Calculated properties

DFT (PBEsol) predicts that Rh_Nb in monoclinic AlNbO4 (1 in every 6 substituted) (remark: doubtful) has a theoretical largest E_g near the Fermi energy of 1.196 eV.
r2SCAN+rVV10 gives V_Hg^× in Ba2HgSb2 (Cmc2_1, No. 36) (supercell size: 30 atoms) a theoretical largest E_g near the Fermi energy of 0.370 eV and a theoretical energy gap between occupied and unoccupied states of 0.000 eV.
HSE06 hybrid DFT predicts that Zr_Cu in chalcopyrite CuGaS2 (1 in every 8 substituted) has a theoretical largest E_g near the Fermi energy of 1.603 eV, a theoretical energy gap between occupied and unoccupied states of 0.000 eV and a maximum site-projected spin moment of 0.599 μB. Experimentally, undoped CuGaS2 (chalcopyrite, I-42d) has a band gap of 2.5 eV.
RS-DDH gives a neutral O vacancy (site 1 of 5) in Sc2Zn2O5 (R3m) (36-atom cell) (remark: doubtful) a theoretical largest E_g near the Fermi energy of 2.337 eV.
HSE06 hybrid DFT predicts that Mg substituting for Si (site 2 of 2) in SiO2 (P-1) (1 in 12) has a theoretical largest E_g near the Fermi energy of 4.809 eV, a theoretical energy gap between occupied and unoccupied states of 1.067 eV, a total spin moment m_s of the cell of 2 μB and a maximum site-projected spin moment of 0.586 μB. When undoped SiO2 (amorphous) is measured, the band gap is 8.8 eV (photoconductivity threshold taken as the gap).
r2SCAN meta-GGA predicts that P_Sn in IrSnSe (P2_1/c, No. 14) (1 in every 12 substituted) has a theoretical largest E_g near the Fermi energy of 0.225 eV and a theoretical energy gap between occupied and unoccupied states of 0.000 eV.
r2SCAN+D3(BJ) predicts that Hg_B in wurtzite BP (P6_3mc, No. 186) (1 in every 36 substituted) has a theoretical largest E_g near the Fermi energy of 0.700 eV and a theoretical energy gap between occupied and unoccupied states of 0.000 eV. When undoped BP (zincblende, F-43m) is measured, the band gap is 2.1 eV (300 K).
HSE06+D3(BJ) predicts that Ti3Sn12S15P2Se13 (Cm, No. 8) (far configuration) has a theoretical largest E_g near the Fermi energy of 0.552 eV and a theoretical energy gap between occupied and unoccupied states of 0.000 eV.